{"formula": "MgHgSeTe", "sg": "R3m", "xc": "r2SCAN", "cell parameter a [Å]": 4.448, "cell length c [Å]": 21.67}
{"formula": "Zr2W2C3", "sg": "R3m", "case": "Cl substituting for C (site 2 of 3), 1 in 12", "xc": "r2SCAN", "cell parameter a [Å]": 3.218, "cell length c [Å]": 30.86, "average distance from the dopant site to its 6 nearest neighbors [Å]": 2.547, "ΔV_atom/V_atom [%]": 3.853}
{"formula": "ordered Nb0.5Ta0.5Si", "sg": "Pmm2", "case": "substitutional Ga impurity at the Si site (Ga_Si) (next to 2 Nb, 6 Si and 4 Ta), doped with 12.5% gallium", "xc": "PBEsol", "cell parameter a [Å]": 3.270, "b-axis lattice constant [Å]": 3.967, "cell length c [Å]": 4.828, "average distance from the dopant site to its 12 nearest neighbors [Å]": 2.837, "ΔV_atom/V_atom [%]": 0.172}
{"formula": "Ge6SiC", "sg": "P3m1", "case": "substitutional Ga impurity at the Ge site (Ga_Ge) (site 3 of 6), substitution level 1/24", "xc": "PBEsol", "cell parameter a [Å]": 3.787, "cell length c [Å]": 12.62, "average distance from the dopant site to its 4 nearest neighbors [Å]": 2.375, "ΔV_atom/V_atom [%]": -0.284}